{"formula": "p(2×1)-O/Mo(110) (0.5 ML, threefold hollow)", "case": "surface Mo atom (bonded to O and 10 Mo, and to 2 O of the adsorbate; 1.1 Å below the adsorbate-free surface's top heavy atom; one of 3 alike) beside intact adsorbed RuO4, coverage = 0.89/nm2", "xc": "r2SCAN on r2SCAN+rVV10 geometries", "remark": "partly dissociated, with a bond stretched by over 18%; at best metastable, as a reacted form is lower; a bond of the surface opens", "net Bader charge of the molybdenum atom in the ground state [e]": 0.86, "q_Bader(Mo) with the core hole (hole charge included) [e]": 0.39, "full span of initial-state Mo 3d5/2 XPS shifts within the set of like atoms (highest − lowest) [eV]": 0.18}